Computed values

RPBE gives Fe_3/TaC(100) (clean surface) (no chemical reaction with the support) (remark: the same calculation in r2SCAN+rVV10 missed its lab check) a ΔE(upright or heaped − flat-lying) of 1.68 eV.

rev-vdW-DF2 gives Fe_5 on clean Si(100)-p(2×2) with buckled dimers (no chemical reaction with the support) (remark: the same calculation in r2SCAN+rVV10 missed its lab check; an atom lies within the surface; rests on an intact structure that is metastable against reacting with the surface; the flat form isn't level) a ΔE(upright or heaped − flat-lying) of 0.66 eV.

PBEsol gives SiO₂(101)-supported Mg_5 (α-cristobalite phase, 2.4 –OSiMe3 and 2.4 –OH per nm² of surface) (no chemical reaction with the support) (remark: the same calculation in r2SCAN+rVV10 missed its lab check; may include a change of the surface itself; an atom lies within the surface; rests on an intact structure that is metastable against reacting with the surface; the flat form isn't level) a ΔE(upright or heaped − flat-lying) of -0.72 eV.

HSE06+D3(BJ)//r2SCAN+rVV10 predicts that a 6-atom Co cluster on monolayer MoTe2 (unreacted with the surface) (remark: the same calculation in r2SCAN+rVV10 missed its lab check; an atom lies within the surface; a larger cell may hold a lower, longer shape; rests on an intact structure that is metastable against reacting with the surface; the program warned about an electronic state; the flat form isn't level) has a ΔE(upright or heaped − flat-lying) of 0.12 eV.

PBEsol predicts that Mg_4 on clean Ta-terminated θ-TaN(0001) (no chemical reaction with the support) (remark: the same calculation in r2SCAN+rVV10 missed its lab check; the heaped form may be barely stable, or a saddle) has a ΔE(upright or heaped − flat-lying) of 1.60 eV.

rev-vdW-DF2 gives Ag_3 on clean rutile TiO₂(110) (no chemical reaction with the support) (remark: the same calculation in r2SCAN+rVV10 missed its lab check; depends on the slab's thickness) a ΔE(upright or heaped − flat-lying) of -0.18 eV.

rev-vdW-DF2 gives a cluster of 4 Sb atoms on pristine, unpassivated wurtzite ZnO(101̄0) (no chemical reaction with the support) (remark: the same calculation in r2SCAN+rVV10 missed its lab check; the flat form isn't level) a ΔE(upright or heaped − flat-lying) of 0.32 eV.

r2SCAN+rVV10 predicts that a cluster of 5 rhenium atoms on the bare (001) face of C54 TiSi₂ (no chemical reaction with the support) (remark: this method missed its lab check; rests on an intact structure that is metastable against reacting with the surface; the thin slab distorts; the surface is metastable, as it has a lower form) has a ΔE(upright or heaped − flat-lying) of -0.89 eV.

HSE06+D3(BJ)//r2SCAN+rVV10 predicts that Pd_6 supported on β-Si₃N₄ (101̄0) with 4.5 NH₂ per nm² and 4.5 NH per nm² (no chemical reaction with the support) (remark: the same calculation in r2SCAN+rVV10 missed its lab check; an atom lies within the surface; a lower flat form between the capping groups may have been missed; the program warned about an electronic state; the flat form isn't level) has a ΔE(upright or heaped − flat-lying) of -1.16 eV.

r2SCAN+rVV10 gives Zn_3/GaAs(110) (clean surface) (no chemical reaction with the support) (remark: this method missed its lab check; may include a change of the surface itself) a ΔE(upright or heaped − flat-lying) of 0.54 eV.

r2SCAN+rVV10 predicts that 6-atom nickel cluster on the (111) surface of iridium (no chemical reaction with the support) (remark: this method missed its lab check) has a ΔE(upright or heaped − flat-lying) of 1.03 eV.